{"formula": "initially bare amorphous HfO2, then modified (added HCl: 2.5 per nm²)", "case": "recoil ejection of Hf from the surface, kick along the outward normal to the Hf atom, which has 5 Hf-O and 2 Hf-Cl bonds to the surface and lies 1.56 Å below the highest atom, 1.19 nm² cell at 0 K", "xc": "r2SCAN+rVV10 on r2SCAN geometries", "remark": "not checked against measurements; a learned potential made the glass", "frozen-atom removal energy (to take neutral Hf far away with every atom frozen) [eV]": 23.82}